According to PBEsol ΔSCF on r2SCAN+rVV10 geometries, a C atom (in a molecule with no bond to the surface; bonded to H, 2 C and Ir; C-C 1.43 Å, C-Ir 2.27 Å; one of 4 alike) of intact adsorbed (1,5-cyclooctadiene)(ethylcyclopentadienyl)iridium on (101) surface of α-cristobalite SiO2 with a single-silanol density of 4.9 nm⁻² (coverage 0.61 per nm²) (remark: not checked against measurements) has a core-level C 1s binding-energy shift (relative to C bonded to H, 2 C and Ir in gaseous Ir(EtCp)(cod), a mean over 4 such atoms) of 0.12 eV.